Simulation summary

crystal & symmetry & functional & result \\
\hline
GaRu4Sc5 & P4/mmm, tetragonal & r2SCAN meta-GGA & n(Sc 3d) per atom summed over filled states 1.8; barycentre of the filled part of the Sc 3d band referenced to the Fermi energy -1.81 eV; n(Ru 4d) per atom summed over filled states 7.5; barycentre of the filled part of the Ru 4d band referenced to the Fermi energy -1.72 eV; n(Ga 4s) per atom summed over filled states 1.2; barycentre of the filled part of the Ga 4s band referenced to the Fermi energy -6.40 eV \\
TaSe2 (tantalum diselenide) & R-3m, rhombohedral & r²SCAN+rVV10 & n(Ta 5d) per atom summed over filled states 3.9; n(Se 4p) per atom summed over filled states 4.3; barycentre of the filled part of the Se 4p band referenced to the Fermi energy -3.82 eV \\
Au2YLaSi2 & P-3m1, trigonal & r2SCAN meta-GGA & n(La 5d) per atom summed over filled states 2.1; barycentre of the filled part of the La 5d band referenced to the Fermi energy -2.66 eV; n(La 4f) per atom summed over filled states 0.2; barycentre of the filled part of the La 4f band referenced to the Fermi energy -1.94 eV; n(Y 4d) per atom summed over filled states 2.0; barycentre of the filled part of the Y 4d band referenced to the Fermi energy -2.96 eV \\
BiSn4Sb2 & R-3m, rhombohedral & r²SCAN+rVV10 & n(Bi 6p) per atom summed over filled states 3.3; barycentre of the filled part of the Bi 6p band referenced to the Fermi energy -2.75 eV; n(Sb 5s) per atom summed over filled states 1.6; barycentre of the filled part of the Sb 5s band referenced to the Fermi energy -9.27 eV; n(Sb 5p) per atom summed over filled states 3.4; barycentre of the filled part of the Sb 5p band referenced to the Fermi energy -3.01 eV \\
PdZnPr2O6 & P2_1/c, monoclinic & r2SCAN meta-GGA & n(O 2p) per atom summed over filled states 5.0; VBM-referenced center of mass of the occupied O 2p partial DOS -2.43 eV \\
AlGa2La2 & P4/mbm, tetragonal & r2SCAN meta-GGA & n(La 5d) per atom summed over filled states 2.1; barycentre of the filled part of the La 5d band referenced to the Fermi energy -1.75 eV; n(La 4f) per atom summed over filled states 0.1; barycentre of the filled part of the La 4f band referenced to the Fermi energy -1.08 eV; n(Ga 4s) per atom summed over filled states 1.1; barycentre of the filled part of the Ga 4s band referenced to the Fermi energy -6.00 eV \\
PtFr3H5 & P4/mbm, tetragonal & r²SCAN+rVV10 & n(Pt 5d) per atom summed over filled states 9.1; VBM-referenced center of mass of the occupied Pt 5d partial DOS -2.07 eV; n(H 1s) per atom summed over filled states 1.4; VBM-referenced center of mass of the occupied H 1s partial DOS -2.74 eV \\
BrF10As & P-1, triclinic & r²SCAN+rVV10 & n(As 4s) per atom summed over filled states 0.6; VBM-referenced center of mass of the occupied As 4s partial DOS -8.39 eV; n(As 4p) per atom summed over filled states 0.9; VBM-referenced center of mass of the occupied As 4p partial DOS -4.48 eV; n(Br 4p) per atom summed over filled states 2.1; VBM-referenced center of mass of the occupied Br 4p partial DOS -7.18 eV \\